In experiments on unstrained TiN (rock-salt (B1), Fm-3m), the band gap is 0 eV (a metal, no gap). rock-salt titanium nitride ((111) in-plane biaxial strain of -2.4%) was studied in LDA, where its calculated band-gap energy equals 0.00 eV.
Li2Be2PSb (P4mm, tetragonal) was studied in M06-2X, where its calculated direct gap Eg,dir equals 3.318 eV.
Within LDA, YSbS3 (P2_1/m, monoclinic) (remark: doubtful) is found to have a CBM effective mass of 0.89 mₑ.
Within PET-OMAD-S (machine-learned potential), ZnCdHgAsI3 (Pm, monoclinic) is found to have a ΔHf of -0.43 eV atom⁻¹.
Within HSE06, Ag3AlGa2O6 (C2/m, monoclinic) is found to have a calculated direct gap Eg,dir of 2.498 eV.
Al2ZrO5 (Cmcm) (-0.5% biaxial strain in the (001) plane) was studied in MACE-MPA-0 (machine-learned potential), where its ΔE vs. the undeformed cell equals 0.506 meV atom⁻¹ and its direction-averaged in-plane stress σip (positive for tension) equals -1.410 GPa.
ordered RhCd0.5Zn1.5 (Cmmm, orthorhombic) was studied in revTPSS (remark: doubtful: it includes the strain energy of another functional's geometry), where its ΔHf equals -0.29 eV atom⁻¹.
AlB4N3P2 (Imm2, orthorhombic) was studied in AFQMC, where its E_coh per atom equals 5.293 eV atom⁻¹.
Within PBEsol, MgCd2Zn2O5 (R3m) (+2% biaxial strain in the (10-10) plane, other dimensions held) (remark: without LO-TO splitting) is found to have a highest Γ-point phonon frequency of 567 1/cm.
Pt2Se3Te (P3m1) (at 0.5 GPa) was studied in LDA, where its near-Fermi-level density of states (DOS, window half-width ≈ 0.2 eV) equals 0.314 states/eV per atom.
MoAu2Ag (P4/mmm, tetragonal) was studied in MS-B86bl (remark: doubtful: it includes the strain energy of another functional's geometry), where its ΔHf equals 0.08 eV atom⁻¹.
BaCdCu (P-6m2, hexagonal) was studied in PET-OMat-S (machine-learned potential), where its VRH shear modulus G equals 9.62 GPa, its VRH-averaged elastic modulus E equals 26.23 GPa, its elastic stiffness coefficient c11 equals 52.17 GPa, its elastic stiffness coefficient c12 equals 36.35 GPa, its elastic stiffness coefficient c13 equals 22.34 GPa and its elastic stiffness coefficient c33 equals 35.61 GPa.
Mg3SeO2 (Cmc21) was studied in PET-OMAD-S+D3(BJ) (machine-learned potential), where its V/N equals 14.8 Å³ per atom.
Within PBEsol, LaZnGa (Ima2, orthorhombic) (lattice parameters set to LaZnAl values) is found to have a near-Fermi-level density of states (DOS, window half-width ≈ 0.2 eV) of 0.452 states/eV per atom, a direction-averaged Drude plasma frequency of 2.347 eV and a directionally averaged resistivity–mean free path product of 35.58 10⁻¹⁶ Ω m².
Experiment gives SnS2 (P-3m1) a band gap of 2.28 eV (single crystal, p-type, halogen-free vapor transport, 5% excess sulfur). tin disulfide (SnS2) (P2_1, monoclinic) was studied in rev-vdW-DF2, where its calculated band-gap energy equals 1.17 eV.
Ga2SeTe2 (Imm2, orthorhombic) was studied in mBJ (remark: doubtful), where its CBM effective mass equals 0.35 mₑ.
Within PBEsol, Nb6C2O3N (Cm, monoclinic) is found to have a K0 of 269 GPa.
LaAu5F8 (I-4m2, tetragonal) was studied in PBEsol (remark: without LO-TO splitting), where its highest Γ-point phonon frequency equals 516 1/cm.
VPd (Pmma, orthorhombic) (-0.75% strain applied along the [100] axis) was studied in HSE06, where its near-Fermi-level density of states (DOS, window half-width ≈ 0.2 eV) equals 0.896 states/eV per atom, its mean Fermi velocity ⟨vF⟩ equals 3.688 10⁵ m/s, its ΔE vs. the undeformed cell equals 0.348 meV atom⁻¹ and its uniaxial tensile stress (negative in compression) equals -1.734 GPa.
NbCo2Cu (Fm-3m, cubic) ((001) in-plane biaxial strain of +0.75%) was studied in AM05, where its V/N equals 12.0 Å³ per atom.
Within GFN1-xTB (tight binding), CuAu-ordered Ga0.5Al0.5As ((100) in-plane biaxial strain of -2.25%) is found to have a ΔE vs. the undeformed cell of 8.346 meV atom⁻¹ and a direction-averaged in-plane stress σip (positive for tension) of -2.628 GPa.
Within r2SCAN, Nb3V2Cr (Cmmm) is found to have a near-Fermi-level density of states (DOS, window half-width ≈ 0.4 eV) of 1.330 states/eV per atom and a maximum phonon frequency at Γ (simulation cell) of 265.6 1/cm.
Mg2ScPd (F-43m, cubic) was studied in vdW-DF3-opt1, where its ΔHf equals -0.41 eV atom⁻¹.
Within optB86b-vdW, Zr2TiPd2In3 (Amm2, orthorhombic) (remark: doubtful: it includes the strain energy of another functional's geometry) is found to have a ΔHf of -0.47 eV atom⁻¹.